DFT results

isolated Cu adatom on Cu(111) with in-surface W at a concentration of 1/4 ML | RPBE (remark: the same calculation in r2SCAN+rVV10 missed its lab check on metal adatoms; the added element's arrangement is assumed) | adatom adsorption energy E_ads (gas-phase atom as zero, negative if bound): -2.530 eV
β-Si3N4(0001) with 6.0 NH2 and 6.0 NH per nm², reaction N-SiH2Cl* + NH3 → N-SiH2(NH2)* + HCl (co-reactant's ligand exchange; following N-H* + SiH2Cl2 → N-SiH2Cl* + HCl; the grafted Si is bonded to one NH of the surface), 1.50 nm² cell | ωB97M-V//r2SCAN+rVV10 (remark: r2SCAN+rVV10 missed its lab check on barriers) | forward reaction barrier from the adsorbed state: 0.51 eV | ETS − E(separated reactants): 0.21 eV | reverse barrier from an intermediate: 0.25 eV | overall energy barrier including desorption (largest rise from any state to a later one): 0.88 eV
wurtzite Al0.67Sc0.33N alloyed with Ca and Hf at 8.33% and 8.33% of the cation sites, respectively, stress-free, one quasi-random Al24Sc16Hf4Ca4N48 cell, single domain | r2SCAN+rVV10 (remark: this method missed its lab check; functionals disagree widely) | substrate-clamped piezoelectric response d33,f along c: 21.60 pm/V
wz-Al0.67Sc0.33N alloyed with P at an anion fraction of 4.17%, stress-free, one quasi-random Al32Sc16P2N46 cell | r²SCAN (remark: the same calculation in r2SCAN+rVV10 missed its lab check) | square of the thickness-mode electromechanical coupling factor kt: 13.6 %
a shorted capacitor of polar (Pca21) Hf0.5Zr0.5O2 (111) between Ru(0001) electrodes, 6 cation planes thick, ordered alloy, hcp Ru strained to fit the film, abrupt single-domain model, polarization counted from cubic fluorite, with 1/2 H added for each outermost cation at its top interface, at the bottom electrode | PBEsol with a finer k-mesh on r2SCAN+rVV10 geometries (remark: the same calculation in r2SCAN+rVV10 missed its lab check; includes any change in the interface's bonding) | change in electron Schottky barrier height on polarization reversal (P away from minus toward the electrode): -0.16 eV
antipolar ZrO2 (orthorhombic, Pbca, No. 61) with cation-site occupancies of 12.5% Y and 6.25% Ti and a compensating O-site vacancy fraction of 3.12%, stress-free, one quasi-random Zr26Y4Ti2O62 cell | r2SCAN+rVV10 | effective coordination number (ECN) of Y: 6.6 | d_mean(Y), bond length: 2.266 Å | effective coordination number (ECN) of Zr: 6.6 | d_mean(Zr), bond length: 2.143 Å | effective coordination number (ECN) of Ti: 5.3 | d_mean(Ti), bond length: 1.940 Å
stack of MoSe2, MoSe2 and WSe2 (bottom to top) in AbA BcB CbC stacking, sites lettered from the bottom, anions in capitals, strained to a common lattice | optB86b-vdW (remark: not checked against measurements) | lattice constant: 3.293 Å | Eb per interface: 25.18 meV Å⁻² | electrostatic potential of the top vacuum region relative to the bottom one: -13.2 mV | vertical electric polarisation P_2D (upwards taken as positive): -0.117 pC/m
the aqueous cleavage of the Si-N bond of Si(NH2)3-N(SiH3)2 (a cluster model of silicon nitride) by water (helped by NH3), 3 further explicit waters, etchant at 1 mol/L, associative path | LC-ωPBE-D3(BJ)/SMD//B3LYP-D4 (remark: this method missed its lab check; ωB97M-V's Si-N barriers are far below those from measured etch rates) | activation free energy at 25 °C (largest rise from the reactants or any earlier minimum): 68.7 kJ mol⁻¹ | lg(k/s⁻¹) per bond from Eyring theory at 25 °C and c(etchant) = 1 mol/L: 0.8
a-InGaZnO4 (low density, 5.53 g/cc), O atom (bonded to 1 In, 2 Ga and 1 Zn; 2.96 Å from the defect) at interstitial H (charge -1; as a hydroxyl; nearest metals Ga at 2.3 Å, Ga at 2.4 Å, Ga at 3.0 Å, Ga at 3.0 Å and Ga at 3.1 Å) | r²SCAN (remark: such values missed their lab check; a learned potential made the glass; metals trap two of the electrons, and in HSE06 such forms are almost never as stable as charge +1; includes a lasting rearrangement of the glass) | NQCC C_Q for ¹⁷O: 3.17 MHz | EFG tensor asymmetry: 0.51
gas-phase EI fragmentation pathway SnHI2 + e⁻ → SnHI + I⁺ + 2e⁻ | B2GP-PLYP-D3(BJ)//ωB97X-D3(BJ) (remark: not checked against measurements) | thermochemical threshold at 0 K: 11.65 eV
reaction Ta(cyclo[CCHCHCHCH])* → Ta* + cyclo[CCHCHCHCH]* on N-terminated ε-TaN(10-11) | harmonic transition-state theory on optB88-vdW//rev-vdW-DF2 (remark: the same calculation in rev-vdW-DF2 missed its lab check on barriers; a much lower path may exist) | log10 of the rate constant of the forward reaction in s⁻¹ at 200 °C: -11.6 | log10 of the rate constant of the forward reaction in s⁻¹ at 300 °C: -7.2 | log10 of the rate constant of the forward reaction in s⁻¹ at 400 °C: -4.1 | log10 of the site-normalized backward rate constant in s⁻¹ at unit coverages, 300 °C: 1.2
amorphous In-Ga-Zn-O (In:Ga:Zn = 4:2:3), Zn atom (neighbours O at 1.94, 1.96, 1.97 and 1.99 Å; nearest metal In at 3.07 Å; 2.01 Å from the defect) at an O vacancy (charge +2; the missing O was bonded to 1 Ga and 2 Zn; nearest metals Zn at 2.0 Å, Ga at 2.1 Å, Zn at 2.3 Å, In at 3.5 Å and Ga at 3.6 Å) | r2SCAN ΔSCF (remark: not checked against measurements; a learned potential made the glass; without the cell's charged background, about 0.2 eV higher per unit of positive charge) | Zn 2p chemical shift in binding energy, referenced to the average of all Zn sites in the defect-free film: 0.16 eV
*SiHF3 → *SiF3 + *H on Mo3Si(110) (Si-terminated) | RPBE//rev-vdW-DF2 (remark: not checked against measurements) | reaction energy at infinite separation of the adsorbed species: -0.06 eV
the reactant complex of the gas-phase reaction MoH2Cp2 + SiCl(OSiH3)3 → MoH2CpCl + Si(OSiH3)3(cyclo[CHCHCHCHCH]), singlet; second reactant: a molecular model of a chloride; surface modeled: silica | PW6B95-D3(BJ)//ωB97X-D3(BJ) (remark: not checked against measurements) | enthalpy relative to the separated reactants at 298 K: -38.8 kJ mol⁻¹
fluorine-passivated wurtzite ZnO(10-10) with 11.9 fluorine atoms per nm², top Zn atom (originally bonded to 4 F and 1 O) carrying 2 OiPr (the surface has 2 F fewer), 1.34 nm² cell | r2SCAN+rVV10 (remark: the surface is metastable, as it has a lower form) | Bader partial charge on the zinc atom: 1.38 e | overall QTAIM (Bader) charge of the ligands: -1.20 e | outward movement of the Zn atom: 0.11 Å | shortest Zn–surface bond length: 2.04 Å | number of bonds still linking the Zn atom to the surface: 2
zinc-blende indium phosphide (space group F-43m), Pt-for-In substitution | r2SCAN+rVV10 with HSE06 band edges (remark: spin-orbit coupling matters here, and is left out; less sure for a partly filled d or f shell) | E(+/0) - E_VBM: 0.46 eV | E_CBM - E(+/0): 0.96 eV | E(0/-) - E_VBM: 0.87 eV | E_CBM - E(0/-): 0.54 eV
nickel disilicide, close-packed step with a triangular microfacet (type B) between (111) terraces, fluorite structure, unreconstructed, terrace ending in a whole Si-Ni-Si layer, one layer high, from the vicinal (331) surface with terraces 7.7 Å wide, second lowest-energy edge termination in PBEsol at midway chemical potentials, whose least coordinated atom is Ni with 4 neighbours, with 1 fewer Si atom per period than the crystal and its terraces would have, for the Ni atom with 4 neighbours within 2.80 Å | GGA-PBEsol | displacement u⊥ from the bulk lattice site (normal to the vicinal plane, positive outwards): -0.19 Å | average bond length change relative to bulk: -3.3 % | centroid of the occupied d-projected DOS with respect to EF: -2.09 eV
Mo(CO)6 adsorbed on Mo(110) | r2SCAN+rVV10//rev-vdW-DF2 (remark: the same calculation in rev-vdW-DF2 missed its lab check) | adsorption energy E_ads (negative = bound): -5.26 eV | formation energy ΔEf with respect to solid molybdenum and gaseous CH4, H2O and H2: 7.90 eV
the reaction NH2* + O* → NH* + OH* on Al-terminated RuAl(100) | optB88-vdW//rev-vdW-DF2 (remark: not checked against measurements) | reaction energy at infinite separation of the adsorbed species: 0.65 eV
hydroxylated monoclinic HfO2(-111) slab carrying 2.3 bridging and 2.3 terminal OH groups per square nanometer, band of the bend of OH bonded to two Hf (the higher in wavenumber of 2 such; one mode per cell) at the reacting site before the step O-H* + ZnEt2 → O-ZnEt* + C2H6, 1.3 nm² cell | GGA-PBEsol (remark: such values missed their lab check in r2SCAN+rVV10) | harmonic normal-mode frequency: 1147 cm^-1
gas-phase protolysis WOCl4 + (CH3)3CNH2 → WO((CH3)3CNH)Cl3 + HCl | transition-state theory with Eckart tunneling on ωB97M-V//ωB97X-D3(BJ) (remark: this method missed its lab check on rates) | log₁₀ reaction probability per collision (100 °C, high-pressure limit): -9.4 | log₁₀ reaction probability per collision (200 °C, high-pressure limit): -8.7 | log₁₀ reaction probability per collision (300 °C, high-pressure limit): -8.2 | log₁₀ reaction probability per collision (400 °C, high-pressure limit): -7.9
cubic boron arsenide (space group F-43m), Mg interstitial, in the lowest form on its migration path | r²SCAN (remark: not checked against measurements) | ΔV_rel (q = +2, EF = EV): 18.0 Å3 | trace of the relaxation volume tensor for q = +2, EF at the CBM: 15.7 Å3
isolated neutral Ne–Rh atom pair, lowest electronic state found, relative to the separate atoms | scalar-relativistic r2SCAN (remark: not checked against measurements) | interatomic potential energy U(r) at r = 0.2 Å: 8432.5 eV | interatomic potential energy U(r) at r = 0.25 Å: 5200.0 eV | interatomic potential energy U(r) at r = 0.3 Å: 3385.6 eV | interatomic potential energy U(r) at r = 0.35 Å: 2322.0 eV | interatomic potential energy U(r) at r = 0.4 Å: 1662.5 eV | interatomic potential energy U(r) at r = 0.45 Å: 1218.0 eV
an isolated pair of neutral Ca and Hg atoms, lowest electronic state found, relative to the separate atoms | scalar-relativistic PBE0 (remark: not checked against measurements) | interatomic potential energy U(r) at r = 1.3 Å: 51.51 eV | interatomic potential energy U(r) at r = 1.4 Å: 35.71 eV | interatomic potential energy U(r) at r = 1.5 Å: 25.19 eV | interatomic potential energy U(r) at r = 1.6 Å: 18.10 eV | interatomic potential energy U(r) at r = 1.8 Å: 9.527 eV | interatomic potential energy U(r) at r = 2 Å: 5.175 eV